Q: What does DFT (PBEsol) give for polar o-ZrO2 with 3.12% of the cations replaced by Sr and 1.56% of the O sites left vacant as compensation (biaxially strained (0%) (001) film, one Zr31SrO63 special quasi-random supercell, monodomain state, direction 1 the long axis and direction 3 the polar axis, with P measured from fluorite) (remark: not checked against measurements)?
A: The piezoelectric constant d33,f of a clamped film (along its normal) is -4.27 pm/V.

Q: What does DFT-LDA give for polar orthorhombic (Pca21) Hf0.5Zr0.5O2 with Er on 6.25% of the cation sites and compensating vacancies on 1.56% of the O sites ((111) film at -2% biaxial strain, one quasi-random Hf15Zr15Er2O63 cell, single domain, axis 1 the long one and 3 along the polarization as counted from fluorite) (remark: not checked against measurements)?
A: The piezoelectric constant d33,f of a clamped film (along its normal) is -2.93 pm/V.

Q: What does DFT-LDA give for polar orthorhombic (Pca21) ZrO2 with Ba on 3.12% of the cation sites and compensating vacancies on 1.56% of the O sites ((001) film at -1% biaxial strain, one quasi-random Zr31BaO63 cell, single domain, axis 1 the long one and 3 along the polarization as counted from fluorite) (remark: not checked against measurements)?
A: The piezoelectric constant d33,f of a clamped film (along its normal) is -4.39 pm/V.

Task: estimate the DFT-LDA result for polar o-HfO2 with 6.25% of the cations replaced by Y and 1.56% of the O sites left vacant as compensation (biaxially strained (-3%) (111) film, one Hf30Y2O63 special quasi-random supercell, monodomain state, direction 1 the long axis and direction 3 the polar axis, with P measured from fluorite) (remark: not checked against measurements).
Answer: piezoelectric constant d33,f of a clamped film (along its normal) -3.30 pm/V

Q: What does r2SCAN meta-GGA give for wurtzite AlN with 8.33% Ca and 8.33% Zr on the cation sublattice ((0001) layer biaxially strained by 0%, one quasi-random Al40Ca4Zr4N48 structure, one polar domain) (remark: the same calculation in r2SCAN+rVV10 missed its lab check)?
A: The piezoelectric constant d33,f of a clamped film (along its normal) is 5.82 pm/V.

Q: What does r2SCAN+rVV10 give for wurtzite AlN with 16.7% Mg and 8.33% Ta on the cation sublattice ((0001) layer biaxially strained by +3%, one quasi-random Al36Mg8Ta4N48 structure, one polar domain) (remark: this method missed its lab check)?
A: The piezoelectric constant d33,f of a clamped film (along its normal) is 14.10 pm/V.

Q: What does DFT (PBEsol) give for wurtzite ZnO alloyed with Mg at 50% of the cation sites ((0001) layer biaxially strained by +1%, one quasi-random Zn24Mg24O48 structure, one polar domain) (remark: the same calculation in r2SCAN+rVV10 missed its lab check)?
A: The piezoelectric constant d33,f of a clamped film (along its normal) is 11.30 pm/V.

Task: estimate the DFT-LDA result for polar o-Hf0.5Zr0.5O2 with 6.25% of the cations replaced by Ga and 1.56% of the O sites left vacant as compensation (biaxially strained (+2%) (001) film, one Hf15Zr15Ga2O63 special quasi-random supercell, monodomain state, direction 1 the long axis and direction 3 the polar axis, with P measured from fluorite) (remark: not checked against measurements).
Answer: piezoelectric constant d33,f of a clamped film (along its normal) -5.22 pm/V